{"formula": "baddeleyite-type HfO2", "case": "Nb–vacancy defect pair (Nb_Hf–V_O), charge 0, spin 1/2, on the O site with 4 Hf at a mean 2.20 Å, about C1 symmetry, nucleus: Hf with 7 O at 2.04 to 2.24 Å, 3.56 Å from the atom with the most spin", "xc": "DD-PBE0 on HSE06 geometries", "net unpaired spin inside the atomic Voronoi polyhedron [electrons]": 0.002}